Calculated properties

According to PBEsol+DMFT, AlMo (Fd3̄m, No. 227) has a max. long-lived d moment (PM state) of 0.065 Bohr magnetons, a highest instantaneous on-site magnetic moment of the d electrons of 1.726 Bohr magnetons and a quasiparticle mass renormalization of 1.088.
At the PBEsol+DMFT level, InCo₂Mg (Fm3̄m, No. 225) shows a max. long-lived d moment (PM state) of 0.289 Bohr magnetons, a highest instantaneous on-site magnetic moment of the d electrons of 1.388 Bohr magnetons and a quasiparticle mass renormalization of 1.716.
At the PBEsol+DMFT level, NiTe₂ (Pnnm, No. 58) shows a max. long-lived d moment (PM state) of 0.121 Bohr magnetons, a highest instantaneous on-site magnetic moment of the d electrons of 1.010 Bohr magnetons and a quasiparticle mass renormalization of 1.253.
According to PBEsol+DMFT, L10 PtFe (P4/mmm, No. 123) (on the lattice of RuPt) has a max. long-lived d moment (PM state) of 2.730 Bohr magnetons and a highest instantaneous on-site magnetic moment of the d electrons of 2.914 Bohr magnetons.
At the PBEsol+DMFT level, CoNiGa2 (P4/mmm) shows a max. long-lived d moment (PM state) of 0.387 Bohr magnetons, a highest instantaneous on-site magnetic moment of the d electrons of 1.402 Bohr magnetons and a quasiparticle mass renormalization of 1.565.
At the PBEsol+DMFT level, HfTiSe2Te2 (Pm) shows a max. long-lived d moment (PM state) of 0.107 Bohr magnetons, a highest instantaneous on-site magnetic moment of the d electrons of 1.502 Bohr magnetons and a quasiparticle mass renormalization of 1.121.
At the PBEsol+DMFT level, rhombohedral FeBiO₃ (R3c, No. 161) (+1% biaxial strain in the (10-10) plane) shows a max. long-lived d moment (PM state) of 4.690 Bohr magnetons and a highest instantaneous on-site magnetic moment of the d electrons of 4.718 Bohr magnetons.
At the PBEsol+DMFT level, TaNbVN3 (Cm) shows a max. long-lived d moment (PM state) of 0.051 Bohr magnetons, a highest instantaneous on-site magnetic moment of the d electrons of 1.669 Bohr magnetons and a quasiparticle mass renormalization of 1.171.
According to PBEsol+DMFT, Co₂YP₂ (I4/mmm, No. 139) has a max. long-lived d moment (PM state) of 0.363 Bohr magnetons, a highest instantaneous on-site magnetic moment of the d electrons of 1.382 Bohr magnetons and a quasiparticle mass renormalization of 1.674.
At the PBEsol+DMFT level, NbZrCN (P4/mmm, No. 123) shows a max. long-lived d moment (PM state) of 0.091 Bohr magnetons, a highest instantaneous on-site magnetic moment of the d electrons of 1.644 Bohr magnetons and a quasiparticle mass renormalization of 1.058.
At the PBEsol+DMFT level, Nb₂CN (I4₁/amd, No. 141) shows a max. long-lived d moment (PM state) of 0.058 Bohr magnetons, a highest instantaneous on-site magnetic moment of the d electrons of 1.629 Bohr magnetons and a quasiparticle mass renormalization of 1.083.
At the PBEsol+DMFT level, NbYGe (P4/nmm, No. 129) shows a max. long-lived d moment (PM state) of 0.082 Bohr magnetons, a highest instantaneous on-site magnetic moment of the d electrons of 1.730 Bohr magnetons and a quasiparticle mass renormalization of 1.037.